DFT results

[r2SCAN+SOC] BaCuSn [P-6m2], neutral Cu_Sn, 24-atom supercell, referenced to the pure elements (remark: doubtful: it includes the strain energy of another functional's geometry): defect formation energy = 1.72 eV
[r2SCAN meta-GGA] Ga6AlP5As2 [P1], Si_Ga (site 5 of 6), 1 of 12 replaced: a-axis length = 3.938 Å, cell length b = 6.707 Å, unit-cell parameter c = 11.60 Å, average nearest-neighbor distance at the 4-coordinate dopant site = 2.306 Å, per-atom volume change ΔV/V_0 = -0.607 %